Computed values

dissociation of adsorbed AlF into adsorbed Al and F on Rh(100); optB88-vdW//rev-vdW-DF2 (remark: the same calculation in rev-vdW-DF2 missed its lab check); transition-state energy relative to the adsorbed reactant 2.06 eV; apparent activation barrier, referenced to the gas-phase reactant -1.49 eV
the reaction Ir(cod)(Cp)* → Ir(cyclo[CCHCHCHCH])(cod)* + H* on Ir(211) precovered with 5.5 H per nm², 1.82 nm² cell, cod: 1,5-cyclooctadiene; RPBE//rev-vdW-DF2 (remark: an adsorbate's ring lies on the surface, and has nearly left its metal; the barrier may be far too high, as the path may not begin at the reactant's lowest pose; the reactant is unbound in this method, so this means little); transition-state energy relative to the adsorbed reactant 0.58 eV
decomposition of CH3O* into CH3* and O* over Si/Ti-terminated TiSi2(131) in the C54 phase (lattice constants ordered a < b < c); r2SCAN+rVV10//rev-vdW-DF2 (remark: the same calculation in rev-vdW-DF2 missed its lab check); transition-state energy relative to the adsorbed reactant 1.44 eV
reaction Co(acac)2* → Co(acac)* + acac* on Si-terminated CoSi2(111) precovered with 16.1 Si per nm², 1.49 nm² cell, acac: acetylacetonate; r2SCAN+rVV10//rev-vdW-DF2 (remark: the same calculation in rev-vdW-DF2 missed its lab check on clean surfaces' barriers; the barrier may be too high, as the path starts above the reactants' lowest state; may include the slab's own magnetism; the program warned about an electronic state; may be bound too weakly, as this method favours another spin); transition-state energy relative to the adsorbed reactant 0.74 eV; apparent activation barrier, referenced to the gas-phase reactant -1.17 eV; transition-state destabilization relative to the clean surface, both energies referenced to the gas (positive = less stable) 0.46 eV
the reaction AlBrCl* → AlCl* + Br* on Al-terminated D023-ZrAl3(110); rev-vdW-DF2 (remark: this method missed its lab check); transition-state energy relative to the adsorbed reactant 0.20 eV
reaction acac* → CH3C(O)CHC(CH2)O* + H* on Al/Cu-terminated η2-CuAl(001) (axes b < c < a), acac: acetylacetonate; rev-vdW-DF2 (remark: this method missed its lab check); transition-state energy relative to the adsorbed reactant 0.75 eV
HCHO* → HCO* + H* on Ru(0001) already carrying 2.9 × 10¹⁴ CH2CHCH2/cm², 1.02 nm² cell; optB88-vdW//rev-vdW-DF2 (remark: the same calculation in rev-vdW-DF2 missed its lab check on clean surfaces' barriers); transition-state energy relative to the adsorbed reactant 0.17 eV; transition-state destabilization relative to the clean surface, both energies referenced to the gas (positive = less stable) -0.06 eV
reaction Ru(dmbd)(CO)* → Ru(CO)* + dmbd* on Al/Ru-terminated RuAl(110), dmbd: 2,3-dimethylbutadiene; rev-vdW-DF2 (remark: this method missed its lab check; close to its periodic image, so may depend on the cell's size); transition-state energy relative to the adsorbed reactant 1.00 eV
reaction Ir(acac)(CO)* → Ir(CO)* + acac* on Si-terminated IrSi(011) (axes b < a < c), acac: acetylacetonate; rev-vdW-DF2 (remark: this method missed its lab check; DFT didn't follow the whole path); transition-state energy relative to the adsorbed reactant 0.36 eV
cyclo[CCHCHCHCH]* → CHCHCHCCH* on Al-terminated NiAl(100); RPBE//rev-vdW-DF2; transition-state energy relative to the adsorbed reactant 1.52 eV
the reaction CH3OH* → CH3* + OH* on Mo(321) precovered with 7.2 Cl per nm², 1.11 nm² cell; RPBE//rev-vdW-DF2; transition-state energy relative to the adsorbed reactant 0.92 eV; transition-state energy relative to the separately adsorbed products 2.19 eV; transition-state destabilization relative to the clean surface, both energies referenced to the gas (positive = less stable) 0.51 eV
reaction SiH3SiH2* → SiH3* + SiH2* on Ni-terminated δ-Ni2Si(100) (axes b < a < c) precovered with 13.4 Si per nm², 1.05 nm² cell; optB88-vdW//rev-vdW-DF2 (remark: the same calculation in rev-vdW-DF2 missed its lab check on clean surfaces' barriers; the surface itself rearranges); transition-state energy relative to the adsorbed reactant 1.53 eV; transition-state energy relative to the separately adsorbed products 1.84 eV